Computed values

C10H18BrNO4S (space group P21) was studied in r²SCAN+rVV10 shifted to the HSE06 gap, where its direct absorption edge (α = 1 μm⁻¹) equals 5.05 eV, its calculated absorption edge offset above Eg equals 0.09 eV, its direct absorption edge (α = 10 μm⁻¹) equals 6.84 eV, its direct contribution to the absorption coefficient at 589 nm equals 0.00 per μm and its photovoltaic efficiency limit of a 0.5 μm film from direct optical transitions equals 0.0 %.
Within r²SCAN shifted to the HSE06 gap, kotoite-type Mg3(BO3)2 is found to have a long-wavelength refractive index of 1.63, an electronic contribution to the dielectric constant of 2.67, a real part of the complex refractive index at 589 nm of 1.65, a long-wavelength Δn of 0.022, a birefringence Δn at 589 nm of 0.022 and a V-number of 81. When it is measured, the refractive index is 1.6748 (kotoite, single crystal, at 589 nm, greatest principal value, artificial crystal, prism).